Simulation summary

Calculations on HgSiN2 (Pna21) with HSE06 yield a calculated smallest direct gap of 2.13 eV.
With r²SCAN, we obtain for NaMn2O3 (Immm) a largest atomic magnetic moment of 3.65 Bohr magnetons, a saturation magnetisation μ_0M_s of 0.00 T, a magnitude of the spin polarisation of the Fermi-level density of states of 0.0 % and an energy of the lowest non-ferromagnetic order relative to the ferromagnetic state of -73 meV per magnetic atom.
Calculations on Ra2HgBr6 (Fm-3m) with r2SCAN+rVV10 yield an average volume per atom of 32 A^3/atom.
Calculations on Al(HF2)F2 (C2/m) with r²SCAN yield an average volume per atom of 11 A^3/atom.